DFT results

Al$_8$CoPtNi$_2$ in C2/m / HSE06 / electronic density of states near the Fermi level (within about 0.4 eV): 0.233 states/eV per atom / highest Gamma-point phonon wavenumber of the calculated cell: 381.2 cm^-1
MnPd$_2$Pb in Fm$\bar{3}$m, +2.4% biaxial strain in the (001) plane, other dimensions held / r²SCAN+SOC / electronic density of states near the Fermi level (within about 0.2 eV): 0.454 states/eV per atom / maximum local spin moment: 4.292 μB / maximum absolute local orbital moment: 0.008 μB
lithium sodium sulfate in I$\bar{4}$, on the lattice of NaLiSeO4 / HSE06 / computed min. direct gap: 7.057 eV
CuAg in Fd$\bar{3}$m / PBEsol / intrinsic resistivity at 300 K: 2.7 uOhm cm
CaRhAl$_4$Si$_2$ in P4/mmm / r2SCAN / electronic density of states near the Fermi level (within about 0.2 eV): 0.180 states/eV per atom / G$_{Hill}$: 60.70 GPa / isotropic Young's modulus in the Voigt–Reuss–Hill (VRH) scheme: 151.1 GPa / elastic modulus C$_{11}$: 176.4 GPa / elastic modulus C$_{12}$: 52.87 GPa / elastic modulus C$_{13}$: 61.90 GPa
lithium aluminum disulfide in P$\bar{4}$m2 / PBEsol (remark: doubtful) / harmonic mean of the directional hole effective masses: 1.163 mₑ
BeOsGe in I4mm / PBEsol / compression modulus: 232 GPa
PtAgGa$_6$ in P$\bar{6}$m2 / HSE12s+SOC / electronic density of states near the Fermi level (within about 0.2 eV): 0.319 states/eV per atom